Computed values

1. orthorhombic BiBa₂Sb₂ [No. 71], r2SCAN structure, axes a < b < c: LAK + Boltzmann transport with a constant mean free path (remark: the same calculation in r2SCAN missed its lab check; without dispersion, so weakly bound layers or chains may lie too far apart; a component's sign depends on the scattering that is assumed; so anisotropic that a polycrystal's value can lie far from the mean) ordinary R_H (B ∥ a, B → 0, 295 K) 1.09 ×10⁻¹⁰ m³/C, weak-field ordinary Hall coefficient at 295 K with the magnetic field along the b axis 27.6 ×10⁻¹⁰ m³/C, low-field ordinary Hall coefficient R_H at 295 K for B ∥ c 8.86 ×10⁻¹⁰ m³/C, ordinary R_H at 295 K (low-field limit, directional average, negative if electron-like) 12.5 ×10⁻¹⁰ m³/C
2. monoclinic Pt₂Ca₅ [No. 15], r2SCAN structure, axes b < c < a: PBEsol + Boltzmann transport with a constant mean free path (remark: the same calculation in r2SCAN missed its lab check) ordinary R_H at 295 K (low-field limit, directional average, negative if electron-like) -4.75 ×10⁻¹⁰ m³/C
3. B33 ZrNi [Cmcm], r2SCAN structure, axes a < c < b: LAK + Boltzmann transport with a constant relaxation time (remark: the same calculation in r2SCAN missed its lab check on Hall coefficients for a constant mean free path; the lattice has imaginary phonons at 295 K in one or more functionals; a component's sign depends on the scattering that is assumed) ordinary R_H (B ∥ a, B → 0, 295 K) -3.69 ×10⁻¹⁰ m³/C, weak-field ordinary Hall coefficient at 295 K with the magnetic field along the b axis -0.027 ×10⁻¹⁰ m³/C, low-field ordinary Hall coefficient R_H at 295 K for B ∥ c -2.76 ×10⁻¹⁰ m³/C, ordinary R_H at 295 K (low-field limit, directional average, negative if electron-like) -2.16 ×10⁻¹⁰ m³/C
4. YPt2Sn [P63/mmc], r2SCAN structure: r2SCAN + Boltzmann transport with a constant relaxation time (remark: this method missed its lab check on Hall coefficients for a constant mean free path; so anisotropic that a polycrystal's value can lie far from the mean) ordinary R_H (B ∥ a, B → 0, 295 K) 1.80 ×10⁻¹⁰ m³/C, low-field ordinary Hall coefficient R_H at 295 K for B ∥ c 5.83 ×10⁻¹⁰ m³/C, ordinary R_H at 295 K (low-field limit, directional average, negative if electron-like) 3.14 ×10⁻¹⁰ m³/C